Relaxed structures from a DFT study of BH2 adsorbed on Mo(321) precovered with 6.3 I per nm²

They can include metastable forms and reference structures, such as a clean host or a free molecule. Learned potentials proposed many of the starting structures, and made any amorphous part.

A slab (I7Mo66), relaxed in rev-vdW-DF2 with the first 30 atoms held:
73
Lattice="9.9571 0 0 -1.9914 11.1768 0 0 0 25" pbc="T T F"
Mo 0 0 6
Mo 7.966 1.863 6
Mo 5.974 3.726 6
Mo 3.983 5.588 6
Mo 1.991 7.451 6
Mo 0 9.314 6
Mo 2.987 0.532 6.841
Mo 0.996 2.395 6.841
Mo 8.961 4.258 6.841
Mo 6.97 6.121 6.841
Mo 4.978 7.983 6.841
Mo 2.987 9.846 6.841
Mo 5.974 1.065 7.683
Mo 3.983 2.927 7.683
Mo 1.991 4.79 7.683
Mo 0 6.653 7.683
Mo 7.966 8.516 7.683
Mo 5.974 10.379 7.683
Mo 8.961 1.597 8.525
Mo 6.97 3.46 8.525
Mo 4.978 5.322 8.525
Mo 2.987 7.185 8.525
Mo 0.996 9.048 8.525
Mo -0.996 10.911 8.525
Mo 3.983 0.266 9.366
Mo 1.991 2.129 9.366
Mo 0 3.992 9.366
Mo 7.966 5.854 9.366
Mo 5.974 7.717 9.366
Mo 3.983 9.58 9.366
Mo 7.002 0.798 10.21
Mo 4.982 2.671 10.211
Mo 3.006 4.519 10.217
Mo 1.009 6.394 10.229
Mo -0.984 8.241 10.214
Mo 6.993 10.117 10.216
Mo 8.008 3.172 11.049
Mo 4.029 6.899 11.042
Mo 0.05 1.315 11.067
Mo 6.013 5.046 11.074
Mo 2.029 8.764 11.055
Mo 0.045 10.617 11.075
Mo 3.011 1.866 11.919
Mo 1.02 3.716 11.87
Mo -0.984 5.566 11.928
Mo 6.996 7.462 11.881
Mo 5.02 9.305 11.891
Mo 3.005 11.17 11.867
Mo 7.96 0.465 12.731
Mo 5.993 2.338 12.711
Mo 1.994 6.047 12.711
Mo 3.992 4.231 12.782
Mo -0.003 7.907 12.799
Mo 8.012 9.801 12.759
Mo 3.013 8.499 13.428
Mo 0.957 1.11 13.506
Mo 8.969 2.915 13.48
Mo 6.972 4.854 13.479
Mo 4.929 6.698 13.491
Mo 1.069 10.465 13.492
Mo 3.985 1.484 14.311
Mo 0.026 5.208 14.314
Mo 7.867 7.147 14.331
Mo 5.968 8.999 14.331
Mo 3.983 10.977 14.303
Mo 1.942 3.516 14.353
I 6.95 2.497 15.479
I 1.104 8.45 15.457
I 3.953 5.243 15.639
I 7.988 10.577 15.587
I 2.656 1.983 16.721
I 8.588 5.849 16.722
I 4.567 9.645 16.736

A slab (I7Mo66), relaxed in rev-vdW-DF2 with the first 30 atoms held:
73
Lattice="9.9571 0 0 -1.9914 11.1768 0 0 0 25" pbc="T T F"
Mo 0 0 6
Mo 7.966 1.863 6
Mo 5.974 3.726 6
Mo 3.983 5.588 6
Mo 1.991 7.451 6
Mo 0 9.314 6
Mo 2.987 0.532 6.841
Mo 0.996 2.395 6.841
Mo 8.961 4.258 6.841
Mo 6.97 6.121 6.841
Mo 4.978 7.983 6.841
Mo 2.987 9.846 6.841
Mo 5.974 1.065 7.683
Mo 3.983 2.927 7.683
Mo 1.991 4.79 7.683
Mo 0 6.653 7.683
Mo 7.966 8.516 7.683
Mo 5.974 10.379 7.683
Mo 8.961 1.597 8.525
Mo 6.97 3.46 8.525
Mo 4.978 5.322 8.525
Mo 2.987 7.185 8.525
Mo 0.996 9.048 8.525
Mo -0.996 10.911 8.525
Mo 3.983 0.266 9.366
Mo 1.991 2.129 9.366
Mo 0 3.992 9.366
Mo 7.966 5.854 9.366
Mo 5.974 7.717 9.366
Mo 3.983 9.58 9.366
Mo 6.973 0.808 10.211
Mo 4.998 2.656 10.217
Mo 3.001 4.531 10.229
Mo 1.008 6.379 10.215
Mo -0.973 8.255 10.216
Mo 7.002 10.112 10.21
Mo 0.042 1.31 11.049
Mo 6.02 5.037 11.042
Mo 8.005 3.184 11.074
Mo 4.02 6.902 11.055
Mo 2.036 8.755 11.075
Mo 0.05 10.629 11.067
Mo 5.002 0.005 11.918
Mo 3.012 1.854 11.87
Mo 1.007 3.703 11.928
Mo -0.97 5.599 11.881
Mo 7.012 7.442 11.891
Mo 4.996 9.307 11.866
Mo 7.984 0.476 12.711
Mo 3.985 4.185 12.711
Mo 7.96 9.779 12.73
Mo 5.984 2.369 12.781
Mo 1.988 6.045 12.801
Mo 0.046 7.939 12.759
Mo 5.004 6.637 13.429
Mo 1.003 1.052 13.48
Mo 8.963 2.991 13.479
Mo 6.92 4.835 13.492
Mo 3.06 8.604 13.492
Mo 0.957 10.425 13.506
Mo 2.016 3.345 14.315
Mo -0.1 5.284 14.332
Mo 7.959 7.136 14.33
Mo 5.973 9.114 14.303
Mo 3.985 10.799 14.311
Mo 3.933 1.654 14.353
I 8.942 0.632 15.477
I 3.091 6.592 15.458
I 5.946 3.379 15.639
I 0.019 8.718 15.586
I 4.648 0.121 16.721
I 0.623 3.986 16.723
I 6.557 7.78 16.736

A slab (I7Mo66), relaxed in rev-vdW-DF2 with the first 30 atoms held:
73
Lattice="9.9571 0 0 -1.9914 11.1768 0 0 0 25" pbc="T T F"
Mo 0 0 6
Mo 7.966 1.863 6
Mo 5.974 3.726 6
Mo 3.983 5.588 6
Mo 1.991 7.451 6
Mo 0 9.314 6
Mo 2.987 0.532 6.841
Mo 0.996 2.395 6.841
Mo 8.961 4.258 6.841
Mo 6.97 6.121 6.841
Mo 4.978 7.983 6.841
Mo 2.987 9.846 6.841
Mo 5.974 1.065 7.683
Mo 3.983 2.927 7.683
Mo 1.991 4.79 7.683
Mo 0 6.653 7.683
Mo 7.966 8.516 7.683
Mo 5.974 10.379 7.683
Mo 8.961 1.597 8.525
Mo 6.97 3.46 8.525
Mo 4.978 5.322 8.525
Mo 2.987 7.185 8.525
Mo 0.996 9.048 8.525
Mo -0.996 10.911 8.525
Mo 3.983 0.266 9.366
Mo 1.991 2.129 9.366
Mo 0 3.992 9.366
Mo 7.966 5.854 9.366
Mo 5.974 7.717 9.366
Mo 3.983 9.58 9.366
Mo 6.99 0.799 10.22
Mo 4.992 2.66 10.218
Mo 3.01 4.521 10.203
Mo 1.027 6.387 10.22
Mo -0.979 8.239 10.219
Mo 6.984 10.112 10.222
Mo 0.043 1.304 11.044
Mo 8.012 3.165 11.054
Mo 6.019 5.032 11.068
Mo 4.037 6.903 11.063
Mo 2.026 8.763 11.056
Mo 0.032 10.625 11.066
Mo 4.996 9.303 11.836
Mo 3.002 1.863 11.921
Mo 1.039 3.711 11.869
Mo -0.986 5.576 11.9
Mo 6.993 7.449 11.928
Mo 2.995 11.139 11.897
Mo 5.986 2.332 12.733
Mo 2.033 6.073 12.71
Mo 8.009 0.472 12.757
Mo 4.029 4.242 12.758
Mo -0.011 7.957 12.773
Mo 7.987 9.821 12.753
Mo 8.94 2.871 13.446
Mo 1.022 1.058 13.518
Mo 7.06 4.849 13.482
Mo 5 6.702 13.514
Mo 2.954 8.44 13.483
Mo 1.024 10.439 13.511
Mo 0.018 5.22 14.244
Mo 3.981 10.768 14.237
Mo 3.954 1.672 14.273
Mo 1.88 3.485 14.331
Mo 5.928 9.034 14.309
Mo 7.942 7.267 14.375
I 7.186 1.763 15.468
I 1.205 7.433 15.507
I 4.127 4.637 15.62
I 0.902 1.782 16.302
I 8.043 5.225 16.349
I 2.077 10.912 16.358
I 7.279 8.98 16.662

A slab (BH2I7Mo66), relaxed in rev-vdW-DF2 with the first 30 atoms held:
76
Lattice="9.9571 0 0 -1.9914 11.1768 0 0 0 25" pbc="T T F"
Mo 0 0 6
Mo 7.966 1.863 6
Mo 5.974 3.726 6
Mo 3.983 5.588 6
Mo 1.991 7.451 6
Mo 0 9.314 6
Mo 2.987 0.532 6.841
Mo 0.996 2.395 6.841
Mo 8.961 4.258 6.841
Mo 6.97 6.121 6.841
Mo 4.978 7.983 6.841
Mo 2.987 9.846 6.841
Mo 5.974 1.065 7.683
Mo 3.983 2.927 7.683
Mo 1.991 4.79 7.683
Mo 0 6.653 7.683
Mo 7.966 8.516 7.683
Mo 5.974 10.379 7.683
Mo 8.961 1.597 8.525
Mo 6.97 3.46 8.525
Mo 4.978 5.322 8.525
Mo 2.987 7.185 8.525
Mo 0.996 9.048 8.525
Mo -0.996 10.911 8.525
Mo 3.983 0.266 9.366
Mo 1.991 2.129 9.366
Mo 0 3.992 9.366
Mo 7.966 5.854 9.366
Mo 5.974 7.717 9.366
Mo 3.983 9.58 9.366
Mo 6.988 0.792 10.208
Mo 5.009 2.651 10.209
Mo 2.993 4.52 10.189
Mo 1.011 6.398 10.207
Mo -0.965 8.251 10.215
Mo 6.998 10.104 10.224
Mo 6.025 5.019 11.04
Mo 0.042 1.318 11.061
Mo 8.009 3.176 11.087
Mo 4.027 6.879 11.056
Mo 2.041 8.769 11.066
Mo 0.042 10.633 11.06
Mo 2.991 1.84 11.905
Mo 1.021 3.737 11.905
Mo -0.967 5.591 11.878
Mo 6.975 7.405 11.913
Mo 4.994 9.301 11.886
Mo 3.016 11.169 11.894
Mo 4.003 4.221 12.672
Mo 0.029 7.955 12.749
Mo 7.99 9.803 12.711
Mo 8.015 0.507 12.769
Mo 5.997 2.328 12.767
Mo 2.05 6.127 12.77
Mo 1.08 1.098 13.507
Mo 9.001 2.936 13.504
Mo 5.043 6.663 13.497
Mo 3.025 8.552 13.463
Mo 0.97 10.36 13.479
Mo 6.888 4.653 13.624
Mo 2.034 3.607 14.24
Mo -0.156 5.347 14.264
Mo 7.935 7.176 14.303
Mo 5.936 9.092 14.252
Mo 3.878 10.842 14.327
Mo 3.976 1.626 14.419
B 5.09 3.59 14.574
H 5.639 4.641 15.093
I 8.273 0.326 15.639
H 4.785 2.938 15.632
I -0.339 8.997 15.612
I 2.155 6.074 15.687
I 8.289 4.049 16.177
I 1.665 1.827 16.317
I 5.913 7.361 16.44
I 2.765 11.112 16.817

A slab (BH2I7Mo66), relaxed in rev-vdW-DF2 with the first 30 atoms held:
76
Lattice="9.9571 0 0 -1.9914 11.1768 0 0 0 25" pbc="T T F"
Mo 0 0 6
Mo 7.966 1.863 6
Mo 5.974 3.726 6
Mo 3.983 5.588 6
Mo 1.991 7.451 6
Mo 0 9.314 6
Mo 2.987 0.532 6.841
Mo 0.996 2.395 6.841
Mo 8.961 4.258 6.841
Mo 6.97 6.121 6.841
Mo 4.978 7.983 6.841
Mo 2.987 9.846 6.841
Mo 5.974 1.065 7.683
Mo 3.983 2.927 7.683
Mo 1.991 4.79 7.683
Mo 0 6.653 7.683
Mo 7.966 8.516 7.683
Mo 5.974 10.379 7.683
Mo 8.961 1.597 8.525
Mo 6.97 3.46 8.525
Mo 4.978 5.322 8.525
Mo 2.987 7.185 8.525
Mo 0.996 9.048 8.525
Mo -0.996 10.911 8.525
Mo 3.983 0.266 9.366
Mo 1.991 2.129 9.366
Mo 0 3.992 9.366
Mo 7.966 5.854 9.366
Mo 5.974 7.717 9.366
Mo 3.983 9.58 9.366
Mo 6.984 0.803 10.206
Mo 4.996 2.67 10.231
Mo 3.007 4.519 10.218
Mo 1.034 6.377 10.198
Mo -0.966 8.239 10.198
Mo 6.977 10.11 10.189
Mo 6.008 5.029 11.048
Mo 0.039 10.628 11.034
Mo 0.032 1.308 11.059
Mo 8.012 3.159 11.067
Mo 4.039 6.885 11.084
Mo 2.054 8.78 11.057
Mo 5.004 0.002 11.879
Mo 2.981 1.853 11.92
Mo 1.016 3.722 11.908
Mo -0.984 5.557 11.888
Mo 6.991 7.432 11.895
Mo 5.012 9.316 11.89
Mo 5.984 2.335 12.744
Mo 2.066 6.115 12.747
Mo 0.036 7.912 12.662
Mo 7.993 9.812 12.704
Mo 8.012 0.499 12.775
Mo 4.029 4.211 12.816
Mo 1.037 1.093 13.507
Mo 8.948 2.905 13.517
Mo 7.025 4.763 13.454
Mo 5.095 6.67 13.516
Mo 2.981 8.565 13.514
Mo 0.938 10.307 13.483
Mo 1.864 3.503 14.324
Mo 0.046 5.312 14.273
Mo 7.979 7.303 14.322
Mo 5.964 9.112 14.256
Mo 3.805 10.881 14.326
Mo 3.955 1.533 14.366
B -0.689 9.181 14.536
H 0.22 9.821 15.19
H -1.099 8.478 15.548
I 1.9 6.984 15.633
I 8.128 0.362 15.658
I 4.323 4.022 15.671
I 8.208 4.166 16.073
I 1.424 1.659 16.347
I 5.952 7.39 16.434
I 2.672 11.129 16.83

A slab (BH2I7Mo66), relaxed in rev-vdW-DF2 with the first 30 atoms held:
76
Lattice="9.9571 0 0 -1.9914 11.1768 0 0 0 25" pbc="T T F"
Mo 0 0 6
Mo 7.966 1.863 6
Mo 5.974 3.726 6
Mo 3.983 5.588 6
Mo 1.991 7.451 6
Mo 0 9.314 6
Mo 2.987 0.532 6.841
Mo 0.996 2.395 6.841
Mo 8.961 4.258 6.841
Mo 6.97 6.121 6.841
Mo 4.978 7.983 6.841
Mo 2.987 9.846 6.841
Mo 5.974 1.065 7.683
Mo 3.983 2.927 7.683
Mo 1.991 4.79 7.683
Mo 0 6.653 7.683
Mo 7.966 8.516 7.683
Mo 5.974 10.379 7.683
Mo 8.961 1.597 8.525
Mo 6.97 3.46 8.525
Mo 4.978 5.322 8.525
Mo 2.987 7.185 8.525
Mo 0.996 9.048 8.525
Mo -0.996 10.911 8.525
Mo 3.983 0.266 9.366
Mo 1.991 2.129 9.366
Mo 0 3.992 9.366
Mo 7.966 5.854 9.366
Mo 5.974 7.717 9.366
Mo 3.983 9.58 9.366
Mo 6.985 0.809 10.207
Mo 5.01 2.662 10.215
Mo 3.015 4.516 10.224
Mo 1.014 6.381 10.208
Mo -0.965 8.239 10.209
Mo 6.976 10.108 10.189
Mo 0.051 10.608 11.04
Mo 0.044 1.291 11.056
Mo 8.016 3.181 11.066
Mo 6.017 5.045 11.06
Mo 4.026 6.907 11.061
Mo 2.035 8.765 11.087
Mo 5.008 0.003 11.878
Mo 2.993 1.816 11.914
Mo 1.011 3.713 11.887
Mo -0.967 5.58 11.894
Mo 6.974 7.429 11.905
Mo 5.004 9.326 11.904
Mo 6.003 2.367 12.748
Mo 4.008 4.215 12.71
Mo 7.987 9.811 12.673
Mo 8.024 0.539 12.77
Mo 2.041 6.096 12.77
Mo 0.023 7.916 12.768
Mo 1.061 1.075 13.497
Mo 9 2.964 13.464
Mo 6.944 4.772 13.479
Mo 5.064 6.687 13.507
Mo 3.028 8.524 13.504
Mo 0.914 10.242 13.624
Mo 6.018 9.197 14.24
Mo 3.953 1.589 14.303
Mo 1.955 3.504 14.251
Mo -0.104 5.254 14.327
Mo 3.826 10.935 14.264
Mo 7.96 7.214 14.42
B -0.884 9.179 14.575
H -0.327 10.22 15.098
I 5.637 3.409 15.612
I 2.3 5.912 15.642
H -1.19 8.526 15.634
I 8.127 0.485 15.687
I 2.318 9.635 16.177
I 5.647 7.417 16.317
I 1.927 1.77 16.437
I 8.739 5.525 16.818

A slab (BH2I7Mo66), relaxed in rev-vdW-DF2 with the first 30 atoms held:
76
Lattice="9.9571 0 0 -1.9914 11.1768 0 0 0 25" pbc="T T F"
Mo 0 0 6
Mo 7.966 1.863 6
Mo 5.974 3.726 6
Mo 3.983 5.588 6
Mo 1.991 7.451 6
Mo 0 9.314 6
Mo 2.987 0.532 6.841
Mo 0.996 2.395 6.841
Mo 8.961 4.258 6.841
Mo 6.97 6.121 6.841
Mo 4.978 7.983 6.841
Mo 2.987 9.846 6.841
Mo 5.974 1.065 7.683
Mo 3.983 2.927 7.683
Mo 1.991 4.79 7.683
Mo 0 6.653 7.683
Mo 7.966 8.516 7.683
Mo 5.974 10.379 7.683
Mo 8.961 1.597 8.525
Mo 6.97 3.46 8.525
Mo 4.978 5.322 8.525
Mo 2.987 7.185 8.525
Mo 0.996 9.048 8.525
Mo -0.996 10.911 8.525
Mo 3.983 0.266 9.366
Mo 1.991 2.129 9.366
Mo 0 3.992 9.366
Mo 7.966 5.854 9.366
Mo 5.974 7.717 9.366
Mo 3.983 9.58 9.366
Mo 6.969 0.803 10.177
Mo 4.997 2.672 10.211
Mo 3.017 4.526 10.212
Mo 1.027 6.377 10.217
Mo -0.989 8.254 10.209
Mo 6.987 10.104 10.218
Mo 0.043 1.295 11.035
Mo 4.033 6.914 11.05
Mo 8.017 3.154 11.062
Mo 6.027 5.043 11.071
Mo 2.029 8.782 11.061
Mo 0.045 10.629 11.091
Mo 5 0.005 11.902
Mo 3.031 1.861 11.872
Mo 1.009 3.683 11.922
Mo -0.976 5.56 11.872
Mo 6.997 7.441 11.896
Mo 5.008 9.31 11.898
Mo 7.987 0.5 12.697
Mo 6.042 2.379 12.747
Mo 2.005 6.074 12.703
Mo 0.014 7.952 12.716
Mo 4.021 4.236 12.757
Mo 7.986 9.794 12.833
Mo 3 8.532 13.449
Mo 1.016 1.03 13.528
Mo 9.056 2.911 13.528
Mo 7.018 4.829 13.476
Mo 4.939 6.694 13.495
Mo 1.028 10.38 13.58
Mo 3.903 1.596 14.241
Mo 2.004 3.468 14.318
Mo -0.016 5.412 14.251
Mo 7.943 7.07 14.296
Mo 4.075 10.998 14.309
Mo 5.861 9.024 14.395
B 9.076 0.051 14.597
H 7.69 9.972 14.705
I 1.013 7.944 15.452
I 6.195 2.391 15.644
I 3.802 5.244 15.654
H 9.014 0.323 15.77
I 2.21 0.495 16.132
I -0.09 3.668 16.398
I 7.211 7.53 16.842
I 4.261 9.754 16.768

A slab (I7Mo66), relaxed in rev-vdW-DF2 with the first 30 atoms held:
73
Lattice="9.9571 0 0 -1.9914 11.1768 0 0 0 25" pbc="T T F"
Mo 0 0 6
Mo 7.966 1.863 6
Mo 5.974 3.726 6
Mo 3.983 5.588 6
Mo 1.991 7.451 6
Mo 0 9.314 6
Mo 2.987 0.532 6.841
Mo 0.996 2.395 6.841
Mo 8.961 4.258 6.841
Mo 6.97 6.121 6.841
Mo 4.978 7.983 6.841
Mo 2.987 9.846 6.841
Mo 5.974 1.065 7.683
Mo 3.983 2.927 7.683
Mo 1.991 4.79 7.683
Mo 0 6.653 7.683
Mo 7.966 8.516 7.683
Mo 5.974 10.379 7.683
Mo 8.961 1.597 8.525
Mo 6.97 3.46 8.525
Mo 4.978 5.322 8.525
Mo 2.987 7.185 8.525
Mo 0.996 9.048 8.525
Mo -0.996 10.911 8.525
Mo 3.983 0.266 9.366
Mo 1.991 2.129 9.366
Mo 0 3.992 9.366
Mo 7.966 5.854 9.366
Mo 5.974 7.717 9.366
Mo 3.983 9.58 9.366
Mo 6.983 0.802 10.2
Mo 4.994 2.661 10.234
Mo 3.014 4.512 10.212
Mo 1.027 6.39 10.205
Mo -0.977 8.244 10.204
Mo 6.99 10.111 10.211
Mo 6.013 5.037 11.046
Mo 2.047 8.778 11.048
Mo 0.033 1.312 11.057
Mo 8.008 3.161 11.074
Mo 4.044 6.897 11.062
Mo 0.043 10.628 11.069
Mo 2.973 1.856 11.922
Mo 1.003 3.716 11.89
Mo -0.974 5.566 11.885
Mo 7.008 7.442 11.9
Mo 5.014 9.307 11.867
Mo 3.006 11.166 11.909
Mo 7.973 0.488 12.724
Mo 5.959 2.333 12.746
Mo 2.058 6.105 12.658
Mo 0.022 7.933 12.717
Mo 8.007 9.8 12.743
Mo 4.022 4.202 12.795
Mo 1.012 1.078 13.504
Mo 8.953 2.921 13.524
Mo 7.002 4.832 13.46
Mo 4.996 6.674 13.488
Mo 3.004 8.545 13.493
Mo 1.011 10.402 13.498
Mo 0.075 5.326 14.243
Mo 1.922 3.601 14.293
Mo 7.932 7.199 14.328
Mo 6.04 9.022 14.306
Mo 3.923 10.862 14.332
Mo 3.938 1.456 14.396
I 8.374 0.405 15.531
I 0.936 7.98 15.494
I 4.037 5.009 15.627
I 8.155 4.193 16.049
I 1.68 1.773 16.341
I 4.955 0.305 16.846
I 6.818 7.949 16.804
